derived from HSE06 and from an estimate of the branch point (r2SCAN+rVV10) gives tetragonal CdAs2 (cadmium arsenide) (space group I4122, tetragonal) a shifted height of the branch point above the valence-band top of 0.51 eV.